DFT results

- Co3Ni5Cu2 in P3m1, Fe substituting for Co (site 3 of 3), 8.33% Fe: r2SCAN lattice constant a 2.471 Å, lattice constant c 20.42 Å, mean distance from the doped site to its 12 nearest neighbours 2.495 Å, change in volume per atom 0.212 %